DFT results

[DD-RSH-CAM] wurtzite GaN, W at the Ga position: zero-phonon line energy E_ZPL for capture of an electron by the defect with charge +3 = 1.84 eV, reorganization energy for electron capture by the q = +3 defect = 0.60 eV, average phonon energy for electron capture in charge state +3 = 93 meV, Huang–Rhys factor (lower bound) for electron capture in the +3 charge state = 6.5, classical electron capture barrier ΔEb (initial charge +3) = 0.63 eV, photoluminescence peak energy for radiative recombination of a conduction-band electron with the defect in charge state +3 = 1.24 eV
[DFT-HSE06] GeSi3 (P-4m2), La on Si's site, an ordered alloy, on the 2g site with 2 Si + 2 Ge neighbours at a mean 2.38 Å (remark: a charge may not be stable; this method missed its lab check on levels): ZPL for capture of a valence-band hole (initial charge state -1) = 0.50 eV, relaxation energy for hole capture in charge state -1 = 0.14 eV, ⟨ħω⟩ (h⁺ capture, initial q = -1) = 22 meV, ΔEb (classical, nonradiative hole capture, q = -1) = 0.25 eV, peak emission energy Eem for hole capture at charge -1 (if radiative) = 0.36 eV, PL FWHM (300 K, hole capture, initial charge -1) = 0.20 eV
[DFT-HSE06] B1 MgO, Hf at the Mg position: ZPL for capture of a valence-band hole (initial charge state +1) = 5.53 eV, relaxation energy for hole capture in charge state +1 = 1.28 eV, ⟨ħω⟩ (h⁺ capture, initial q = +1) = 81 meV, lower limit on the Huang–Rhys factor for hole capture by a center of charge +1 = 15.8, ΔEb (classical, nonradiative hole capture, q = +1) = 3.55 eV, peak emission energy Eem for hole capture at charge +1 (if radiative) = 4.26 eV
[DD-RSH-CAM] ferroelectric TaLiO3 (R3c, #161), Sn at the Ta position (remark: this method missed its lab check on levels): zero-phonon line energy E_ZPL for capture of an electron by the defect with charge 0 = 4.70 eV, reorganization energy for electron capture by the q = 0 defect = 1.69 eV, average phonon energy for electron capture in charge state 0 = 54 meV, Huang–Rhys factor (lower bound) for electron capture in the 0 charge state = 31.1, classical electron capture barrier ΔEb (initial charge 0) = 1.34 eV, photoluminescence peak energy for radiative recombination of a conduction-band electron with the defect in charge state 0 = 3.01 eV
[r2SCAN with HSE06 band edges] rutile SnO2, interstitial Ru atom (remark: a lower state may be missing; an unsure finite-size correction): ZPL for capture of a valence-band hole (initial charge state +2) = 1.76 eV, relaxation energy for hole capture in charge state +2 = 0.84 eV, ⟨ħω⟩ (h⁺ capture, initial q = +2) = 61 meV, lower limit on the Huang–Rhys factor for hole capture by a center of charge +2 = 13.7, ΔEb (classical, nonradiative hole capture, q = +2) = 0.25 eV, PL FWHM (300 K, hole capture, initial charge +2) = 0.59 eV
[DFT-HSE06] Dy2O3 (Ia-3, #206), interstitial N atom (remark: a lower state may be missing; this method missed its lab check on levels): ZPL for capture of a valence-band hole (initial charge state -1) = 2.95 eV, relaxation energy for hole capture in charge state -1 = 1.42 eV, ⟨ħω⟩ (h⁺ capture, initial q = -1) = 76 meV, lower limit on the Huang–Rhys factor for hole capture by a center of charge -1 = 18.6, ΔEb (classical, nonradiative hole capture, q = -1) = 0.41 eV, peak emission energy Eem for hole capture at charge -1 (if radiative) = 1.53 eV
[DD-RSH-CAM] zinc blende ZnSe (F-43m, #216), Ge at the Se position: ZPL for capture of a valence-band hole (initial charge state -1) = 1.82 eV, relaxation energy for hole capture in charge state -1 = 0.44 eV, ⟨ħω⟩ (h⁺ capture, initial q = -1) = 21 meV, lower limit on the Huang–Rhys factor for hole capture by a center of charge -1 = 21.5, ΔEb (classical, nonradiative hole capture, q = -1) = 1.07 eV, peak emission energy Eem for hole capture at charge -1 (if radiative) = 1.38 eV
[DD-RSH-CAM] c-Si, Cd substitutional: ZPL for capture of a valence-band hole (initial charge state -1) = 0.56 eV
[DD-RSH-CAM] zinc blende InAs, Nb at the In position (remark: this method missed its lab check on levels): ZPL for capture of a valence-band hole (initial charge state 0) = 0.33 eV, relaxation energy for hole capture in charge state 0 = 0.12 eV, ⟨ħω⟩ (h⁺ capture, initial q = 0) = 24 meV, lower limit on the Huang–Rhys factor for hole capture by a center of charge 0 = 5.1, ΔEb (classical, nonradiative hole capture, q = 0) = 0.08 eV, peak emission energy Eem for hole capture at charge 0 (if radiative) = 0.20 eV
[r2SCAN with HSE06 band edges + a polaron self-interaction correction] α-Si3N4, Ga at the Si position, 6c site, 4-fold coordinated by nitrogen, average site–N distance 1.73 Å (remark: this method missed its lab check on levels): zero-phonon line energy E_ZPL for capture of an electron by the defect with charge 0 = 4.99 eV, reorganization energy for electron capture by the q = 0 defect = 0.74 eV, average phonon energy for electron capture in charge state 0 = 89 meV, Huang–Rhys factor (lower bound) for electron capture in the 0 charge state = 8.3, classical electron capture barrier ΔEb (initial charge 0) = 6.09 eV, luminescence band width at 300 K for capture of an electron by the defect with charge 0 = 0.62 eV
[DFT-HSE06] CuAu-ordered GaAlAs2 (P-4m2), Cr on Ga's site, an ordered alloy (remark: this method missed its lab check on levels): zero-phonon line energy E_ZPL for capture of an electron by the defect with charge 0 = 1.05 eV, reorganization energy for electron capture by the q = 0 defect = 0.15 eV, average phonon energy for electron capture in charge state 0 = 30 meV, Huang–Rhys factor (lower bound) for electron capture in the 0 charge state = 5.2, classical electron capture barrier ΔEb (initial charge 0) = 1.30 eV, photoluminescence peak energy for radiative recombination of a conduction-band electron with the defect in charge state 0 = 0.90 eV
[r2SCAN+rVV10 with HSE06 band edges] α-GeSe (Pnma), Zn on Ge's site: ZPL for capture of a valence-band hole (initial charge state -2) = 0.93 eV, relaxation energy for hole capture in charge state -2 = 0.30 eV, ⟨ħω⟩ (h⁺ capture, initial q = -2) = 13 meV, lower limit on the Huang–Rhys factor for hole capture by a center of charge -2 = 23.5, ΔEb (classical, nonradiative hole capture, q = -2) = 0.32 eV, PL FWHM (300 K, hole capture, initial charge -2) = 0.30 eV
[DFT-HSE06] beta-Ga2O3, interstitial Co atom (remark: a lower state may be missing; this method missed its lab check on levels): zero-phonon line energy E_ZPL for capture of an electron by the defect with charge +3 = 3.04 eV, reorganization energy for electron capture by the q = +3 defect = 1.08 eV, photoluminescence peak energy for radiative recombination of a conduction-band electron with the defect in charge state +3 = 1.96 eV, luminescence band width at 300 K for capture of an electron by the defect with charge +3 = 0.68 eV
[r2SCAN+rVV10 with HSE06 band edges] rhombohedral MoS2, interstitial Ta atom (remark: a lower state may be missing; a charge may not be stable): zero-phonon line energy E_ZPL for capture of an electron by the defect with charge +2 = 0.79 eV, reorganization energy for electron capture by the q = +2 defect = 0.06 eV, luminescence band width at 300 K for capture of an electron by the defect with charge +2 = 0.13 eV
[DD-RSH-CAM] ZB GaAs, Rh at the Ga position: zero-phonon line energy E_ZPL for capture of an electron by the defect with charge +1 = 1.18 eV
[DFT-HSE06] zinc-blende AlAs (F-43m), Ti on Al's site (remark: this method missed its lab check on levels): zero-phonon line energy E_ZPL for capture of an electron by the defect with charge +1 = 1.44 eV, reorganization energy for electron capture by the q = +1 defect = 0.18 eV, average phonon energy for electron capture in charge state +1 = 38 meV, Huang–Rhys factor (lower bound) for electron capture in the +1 charge state = 4.8, classical electron capture barrier ΔEb (initial charge +1) = 2.15 eV, photoluminescence peak energy for radiative recombination of a conduction-band electron with the defect in charge state +1 = 1.26 eV
[r2SCAN with HSE06 band edges] B-Ta2O5, Ag at the Ta position: zero-phonon line energy E_ZPL for capture of an electron by the defect with charge -2 = 2.57 eV, reorganization energy for electron capture by the q = -2 defect = 0.98 eV, average phonon energy for electron capture in charge state -2 = 76 meV, Huang–Rhys factor (lower bound) for electron capture in the -2 charge state = 12.9, classical electron capture barrier ΔEb (initial charge -2) = 0.64 eV, luminescence band width at 300 K for capture of an electron by the defect with charge -2 = 0.68 eV
[DFT-HSE06] alpha-quartz SiO2 (P3221, #154), S at the O position: zero-phonon line energy E_ZPL for capture of an electron by the defect with charge +1 = 6.28 eV, reorganization energy for electron capture by the q = +1 defect = 1.09 eV, average phonon energy for electron capture in charge state +1 = 89 meV, Huang–Rhys factor (lower bound) for electron capture in the +1 charge state = 12.2, classical electron capture barrier ΔEb (initial charge +1) = 6.21 eV, photoluminescence peak energy for radiative recombination of a conduction-band electron with the defect in charge state +1 = 5.19 eV
[r2SCAN with HSE06 band edges] cuprite Cu2O, Ga at the Cu position: zero-phonon line energy E_ZPL for capture of an electron by the defect with charge +1 = 1.14 eV, reorganization energy for electron capture by the q = +1 defect = 0.10 eV, average phonon energy for electron capture in charge state +1 = 45 meV, classical electron capture barrier ΔEb (initial charge +1) = 2.61 eV, luminescence band width at 300 K for capture of an electron by the defect with charge +1 = 0.19 eV
[r2SCAN with HSE06 band edges + a polaron self-interaction correction] yttrium aluminum garnet (Al5Y3O12), Zn at the Y position (remark: this method missed its lab check on levels): zero-phonon line energy E_ZPL for capture of an electron by the defect with charge 0 = 4.55 eV, reorganization energy for electron capture by the q = 0 defect = 1.28 eV, average phonon energy for electron capture in charge state 0 = 65 meV, Huang–Rhys factor (lower bound) for electron capture in the 0 charge state = 19.6, classical electron capture barrier ΔEb (initial charge 0) = 2.10 eV, luminescence band width at 300 K for capture of an electron by the defect with charge 0 = 0.74 eV
[r2SCAN with HSE06 band edges] A-type La2O3, interstitial Ru atom (remark: a lower state may be missing): ZPL for capture of a valence-band hole (initial charge state +1) = 3.39 eV, relaxation energy for hole capture in charge state +1 = 1.37 eV, ⟨ħω⟩ (h⁺ capture, initial q = +1) = 42 meV, lower limit on the Huang–Rhys factor for hole capture by a center of charge +1 = 32.3, ΔEb (classical, nonradiative hole capture, q = +1) = 0.75 eV, PL FWHM (300 K, hole capture, initial charge +1) = 0.69 eV
[r2SCAN with HSE06 band edges] diamond (C), Er substitutional (remark: not converged with the cell's size; this method missed its lab check on levels): zero-phonon line energy E_ZPL for capture of an electron by the defect with charge 0 = 2.81 eV, reorganization energy for electron capture by the q = 0 defect = 0.36 eV, average phonon energy for electron capture in charge state 0 = 67 meV, classical electron capture barrier ΔEb (initial charge 0) = 4.21 eV, luminescence band width at 300 K for capture of an electron by the defect with charge 0 = 0.39 eV
[DFT-HSE06] t-ZrO2, interstitial Cu atom (remark: a lower state may be missing; this method missed its lab check on levels): zero-phonon line energy E_ZPL for capture of an electron by the defect with charge +2 = 3.35 eV, reorganization energy for electron capture by the q = +2 defect = 1.55 eV, average phonon energy for electron capture in charge state +2 = 59 meV, Huang–Rhys factor (lower bound) for electron capture in the +2 charge state = 26.3, classical electron capture barrier ΔEb (initial charge +2) = 0.52 eV, photoluminescence peak energy for radiative recombination of a conduction-band electron with the defect in charge state +2 = 1.80 eV
[r2SCAN with HSE06 band edges] HfZrO4 (P21), Mg on Zr's site, an ordered alloy: zero-phonon line energy E_ZPL for capture of an electron by the defect with charge 0 = 4.33 eV, reorganization energy for electron capture by the q = 0 defect = 3.79 eV, average phonon energy for electron capture in charge state 0 = 61 meV, Huang–Rhys factor (lower bound) for electron capture in the 0 charge state = 61.9, classical electron capture barrier ΔEb (initial charge 0) = 0.02 eV